{"compound": "amorphous 73.4SiO2–26.6Al2O3 (mol%)", "method": "r2SCAN+rVV10", "remark": "a learned potential made the glass", "density [g/cm³]": 2.41}
{"compound": "amorphous Al47Y41Si12 oxide", "method": "a learned potential", "density [g/cm³]": 3.906, "number density [atoms/nm³]": 77.737, "mean coordination of the cations": 5.218}
{"compound": "amorphous 67Al2O3–33Sc2O3 (mol%)", "method": "r2SCAN+rVV10", "remark": "a learned potential made the glass", "density [g/cm³]": 3.39}
{"compound": "a-Si0.82Al0.18O0.378N1.021", "method": "r2SCAN+rVV10", "remark": "a learned potential made the glass", "density [g/cm³]": 2.93}